In3GaScAlN6 (Cm) was studied in PET-OMAD-S (machine-learned potential), where its Hill shear modulus equals 58.91 GPa, its aggregate Young's modulus Y (VRH) equals 156.1 GPa, its maximum phonon frequency at Γ (simulation cell) equals 666.8 cm-1 and its mixing energy relative to In3GaAl2N6 and In3GaSc2N6 in the Cm structure equals -1.388 meV/atom. Within MACE-MPA-0 (machine-learned potential), TiNbO4 (P-421m) is found to have a Hill shear modulus of 73.95 GPa, an aggregate Young's modulus Y (VRH) of 197.0 GPa, a C11 of 250.8 GPa, a C12 of 170.7 GPa, a C13 of 154.1 GPa and a C33 of 300.8 GPa. ZrWN2 (P-6) was studied in MACE-MPA-0 (machine-learned potential), where its Hill shear modulus equals 56.14 GPa, its aggregate Young's modulus Y (VRH) equals 156.7 GPa, its C11 equals 299.8 GPa, its C12 equals 253.9 GPa, its C13 equals 172.7 GPa and its C33 equals 452.3 GPa. LuScGe2O7 (C2) was studied in MACE-MPA-0 (machine-learned potential), where its Hill shear modulus equals 51.26 GPa, its aggregate Young's modulus Y (VRH) equals 137.1 GPa and its maximum phonon frequency at Γ (simulation cell) equals 876.4 cm-1. In3Ga5Al2As10 (Pm) was studied in PET-OMat-S (machine-learned potential), where its Hill shear modulus equals 32.63 GPa, its aggregate Young's modulus Y (VRH) equals 82.09 GPa, its maximum phonon frequency at Γ (simulation cell) equals 349.9 cm-1 and its mixing energy relative to In4AlAs5 and Ga4AlAs5 in the Cm structure equals 11.01 meV/atom. Within SevenNet-l3i5 (machine-learned potential), Fe2PtPd (Pmmm) is found to have a Hill shear modulus of 48.61 GPa, an aggregate Young's modulus Y (VRH) of 132.2 GPa, a Poisson's ratio (Voigt–Reuss–Hill average) of 0.360, a longitudinal sound velocity vl (polycrystalline) of 4.295 km/s, a polycrystalline transverse sound velocity of 2.009 km/s and a ΘD (elastic) of 277.8 K. Within MACE-MPA-0 (machine-learned potential), ScTaO4 (I41md) is found to have a Hill shear modulus of 87.17 GPa, an aggregate Young's modulus Y (VRH) of 227.1 GPa, a C11 of 391.3 GPa, a C12 of 25.07 GPa, a C13 of 125.6 GPa and a C33 of 410.9 GPa. CdHgSTe (R3m) was studied in GGA-PBEsol (remark: doubtful), where its Hill shear modulus equals 13.02 GPa, its aggregate Young's modulus Y (VRH) equals 35.82 GPa, its C11 equals 68.01 GPa, its C12 equals 38.58 GPa, its C13 equals 35.22 GPa and its C33 equals 80.34 GPa.